Computed values

HSE06 (partly with r2SCAN force constants) + T-matrix gives an Er substitutional in Si (q = -1, Er displaced from the lattice site after relaxation) (remark: not checked against measurements; from a small supercell, whose images affect the defect strongly; rough, as an atom is too loosely held to be harmonic) a resonant phonon-scattering frequency of 1.0 THz. rev-vdW-DF2 predicts that CH2NH* → CHNH* + H* on the Si-terminated NiSi2(111) surface (remark: not checked against measurements) has a reaction energy (each species adsorbed separately) of 0.43 eV.